DFT results

a-SiO$_2$/largely crystalline HfO$_2$ stack with a dipole layer of SnO_x, 3.6×10¹⁴ cations cm⁻² by DFT (r2SCAN) (remark: a learned potential made the glass; this method failed its lab check) -> threshold shift -0.082 V, added thickness 1.426 Å, energy per cation from its crystalline oxide 0.918 eV
CuPd(110)/AlF$_3$(10$\bar{1}$0) (rhombohedral trifluoride structure) interface by r2SCAN+rVV10 (remark: this method failed a lab check: a work of adhesion's change between two substrates) -> work of separation 0.25 J/m², work of adhesion (at most twice the metal's surface energy) 0.25 J/m², contact angle 151 degrees
MoTe$_2$ monolayer/Ti$_2$CCl$_2$ by r2SCAN+rVV10 -> unrelaxed work of separation 0.272 J/m², spacing 3.621 Å, work function of the contact 4.477 eV, change of vacuum level on adding the sheet 0.075 eV
MoO$_3$(100) on Pr$_2$O$_2$Te(102) by r2SCAN+rVV10 -> work of separation 0.69 J/m², shortest distance across 2.44 Å, interface dipole 2.66 eV
InP0.125Sb0.875/Cd0.875Mg0.125S0.1875Te0.8125 on InP0.125Sb0.875(110) by HSE06+SOC (remark: this method failed a lab check: barrier for electrons) -> electron barrier from the first layer into the second 0.387 eV
film of BaHfN$_2$(001) on RuSe$_2$(100) by r2SCAN+rVV10 with HSE06 band edges -> valence offset (film less substrate) 1.08 eV, conduction offset (film less substrate) 2.00 eV
film of AlP(110) on GaAs(110) by r2SCAN+rVV10 with dielectric-dependent hybrid r2SCAN band edges -> valence offset (film less substrate) -1.31 eV
film of SnO(001) on Ag$_2$O$_3$(010) by r2SCAN+rVV10 with HSE06 band edges -> valence offset (film less substrate) 1.36 eV, conduction offset (film less substrate) -0.10 eV
amorphous Ta0.9Hf0.1O2.45 on GaN by r2SCAN with hybrid band edges (remark: a learned potential made the glass) -> hole barrier 1.128 eV
K$_{0.5}$Ag$_{0.5}$Ta$_{0.5}$Sb$_{0.5}$O$_3$/YInO$_3$ heterojunction, strained to YInO$_3$ (001) by a dielectric-dependent hybrid+SOC (remark: this method failed a lab check: barrier for electrons) -> electron barrier from the first layer into the second 0.433 eV
3C-SiC/a-Zr$_{0.6}$Ge$_{0.4}$O$_2$ interface by dielectric-dependent PBE0 (remark: a learned potential made the glass; this method failed its lab check) -> theoretical insulator gap 6.122 eV
O in place of As at the interface of Au(001) on GaAs(001), 1.56×10¹⁴ per cm² by DFT (r2SCAN) (remark: an idealized interface; this method failed its lab check on Si and Ge) -> energy relative to the main interface site (in place of As, in the interior of GaAs) 1.10 eV, energy relative to the main interface site (in place of As, in the eighth atomic layer of GaAs) 1.03 eV, energy relative to the main interface site (in place of As, in the fourth atomic layer of GaAs) 0.68 eV, energy relative to the main interface site (in place of As, in the second atomic layer of GaAs) 0.00 eV
film of La$_2$Hf$_2$O$_7$(110) on TiO$_2$(100) (P4$_2$/mnm) by r2SCAN+rVV10 with HSE06 band edges -> valence offset (film less substrate) -0.08 eV, conduction offset (film less substrate) 2.45 eV
tetragonal MoO$_2$(101) on MgF$_2$(110) by r2SCAN+rVV10 with HSE06 band edges (remark: this method failed a lab check: a barrier's change between two metals on one substrate) -> electron barrier 3.19 eV, hole barrier 6.44 eV
Ti$_2$O$_3$(01$\bar{1}$2) on Ag$_2$O$_3$(010) by r2SCAN+rVV10 -> shortest distance across 1.64 Å, interface dipole -3.17 eV
Zn3Pt on amorphous HfO2 by DFT (r2SCAN) (remark: a learned potential made the glass; this method failed a lab check: effective work function on HfO₂) -> effective work function 4.017 eV